First-principles data

Crystal & Symmetry & System & Theory & Remark & Result & expt. \\
\hline
NaAlHfPbO$_6$ & R3, no. 146 & - & r2SCAN+rVV10 & - & mixing energy relative to NaAlPb$_2$O$_6$ and NaAlHf$_2$O$_6$ in the R3 structure 7.406 meV per atom & - \\
NaHClBr & Cm, no. 8 & - & AM05 & - & hole effective mass (harmonic mean over directions) 2.184 mₑ & - \\
Fe$_9$Ge & C2/m, no. 12 & P = 20 GPa & DFT (PBEsol) & - & wavenumber of the lowest-lying optical phonon at the Brillouin zone centre (negative if imaginary) 157.9 cm-1 & - \\
LiCd$_2$AlSe$_4$ & I-4, no. 82 & P = 4 GPa & r2SCAN meta-GGA & - & volume per atom 24 Å³ per atom & - \\
PbTe & P6$_3$/mmc, no. 194 & +2.4% (11-20) biaxial strain, out-of-plane dimension fixed & r2SCAN meta-GGA & - & average nearest-neighbor distance ⟨d$_{NN}$⟩ 3.338 Å; shortest Pb–neighbor distance in the first coordination shell 3.338 Å; longest Pb–neighbour distance in the first coordination sphere 3.349 Å & - \\
In4AlAs5 & Imm2 & - & B3LYP & - & calculated direct band gap 0.908 eV & - \\
RbO2Cl & Cmcm & +1% biaxial strain in the (001) plane, other dimensions held & HSE06 hybrid DFT & - & calculated direct band gap 4.699 eV & - \\
CdGeAsSb & Cc, no. 9 & under biaxial strain of +1% in the (100) plane & PBE0-1/3 & - & volume per atom 28 Å³ per atom & - \\
Hf$_2$CuIn & P4/mmm, no. 123 & - & PET-OMat-S (machine-learned potential) & - & wavenumber of the lowest-lying optical phonon at the Brillouin zone centre (negative if imaginary) 72.84 cm-1 & - \\
Zr$_3$AuZn$_2$ & P4mm, no. 99 & - & r2SCAN meta-GGA & - & calculated electronic band gap 0.0 eV & - \\
monoclinic Al4 Ga1 In1 P2 Sb4 & Cm & - & DFT (PBEsol) & - & wavenumber of the lowest-lying optical phonon at the Brillouin zone centre (negative if imaginary) 49.12 cm-1 & - \\
Ta2CTe2 & R-3m & - & vdW-DF3-opt2 & - & electronic DOS in a window of about ±0.2 eV centered on the Fermi energy 0.250 states/eV per atom & - \\
Y$_2$LuAuZn$_2$ & P-3m1, no. 164 & - & DFT (PBEsol) & - & wavenumber of the lowest-lying optical phonon at the Brillouin zone centre (negative if imaginary) 45.70 cm-1 & - \\
Hg2Zn3S2Te3 & R3m & -1% biaxial strain in the (10-10) plane & r2SCAN+rVV10 & - & volume per atom 27 Å³ per atom & - \\
V$_3$Se & Pm-3n, no. 223 & keeping the Nb$_3$Se lattice & HSE03 & - & wavenumber of the lowest-lying optical phonon at the Brillouin zone centre (negative if imaginary) -217.1 cm-1 & - \\
AgAl5 & Pmmm & - & DFT-LDA & - & electronic DOS in a window of about ±0.2 eV centered on the Fermi energy 0.376 states/eV per atom & - \\
beta-Ga2O3 & C2/m & -1.5% biaxial strain in the (010) plane & r2SCAN+D3(BJ)-ATM & - & mean electronic dielectric constant ε$_∞$ 3.747; long-wavelength index of refraction (isotropic average) 1.936 & unstrained Ga2O3 (C2/m): refractive index = 1.84 (single crystal, at 980 nm, lower of two values); unstrained Ga2O3 (β, C2/m): electronic permittivity = 3.6 \\
TiC & P-6m2, no. 187 & keeping the TiN lattice & MACE-MPA-0 (machine-learned potential) & - & wavenumber of the lowest-lying optical phonon at the Brillouin zone centre (negative if imaginary) 494.5 cm-1 & - \\
Zr3NiO & Cmcm & +1.5% biaxial strain in the (010) plane, other dimensions held & DFT (PBEsol) & - & wavenumber of the lowest-lying optical phonon at the Brillouin zone centre (negative if imaginary) 87.72 cm-1 & - \\
Y$_6$AgAu$_3$In$_2$ & I4mm, no. 107 & - & SevenNet-0 (machine-learned potential) & - & volume per atom 25 Å³ per atom & - \\
KBC & P6$_3$/mmc, no. 194 & - & DFT (PBEsol) & - & volume per atom 11 Å³ per atom & - \\
BaIrPdO$_6$ & P312, no. 149 & under biaxial strain of -1.6% in the (0001) plane & MACE-MPA-0 (machine-learned potential) & without LO-TO splitting & ω$_{max}$(Γ) 618 cm-1 & - \\
rhombohedral LaCuO$_3$ & - & under biaxial strain of -1% in the (10-10) plane & PBEsol+DMFT & - & largest paramagnetic-state d-shell local moment at long times 0.108 μB; largest instantaneous d-shell magnetic moment 0.941 μB; mass enhancement factor 1.314 & - \\
Pt$_2$S$_2$SeTe & Pm, no. 6 & - & r2SCAN+rVV10 & - & volume per atom 20 Å³ per atom & - \\
Li$_2$HgCl$_3$I & P1, no. 1 & - & HSE06+BSE & - & lowest direct exciton binding energy 1.242 eV; lowest dipole-allowed exciton energy 2.288 eV & - \\
IBrCl$_2$ & Cm, no. 8 & - & AFQMC & - & energy of cohesion 1.387 eV/atom & - \\
W$_5$Mo$_3$ & Pm, no. 6 & - & HSEsol & - & calculated electronic band gap 0.0 eV & - \\
CaInAlTe$_4$ & P4/nbm, no. 125 & - & DFT (PBEsol) & - & volume per atom 32 Å³ per atom & - \\
Rb$_2$NaInF$_6$ & I4/m, no. 87 & under biaxial strain of +3.6% in the (110) plane & r2SCAN meta-GGA & - & wavenumber of the lowest-lying optical phonon at the Brillouin zone centre (negative if imaginary) 18.73 cm-1; mean electronic dielectric constant ε$_∞$ 2.050; long-wavelength index of refraction (isotropic average) 1.432 & - \\
CuAlI$_4$ & I-4, no. 82 & - & DFT (PBEsol) & - & highest zone-center phonon frequency of the computed cell 338.4 cm-1 & - \\
ScGeNO$_2$ & Imma, no. 74 & - & DFT (PBEsol) & - & volume per atom 10 Å³ per atom & - \\
SrSnO$_3$ & R-3, no. 148 & - & MACE-MPA-0 (machine-learned potential) & - & formation energy -2.4 eV/atom & - \\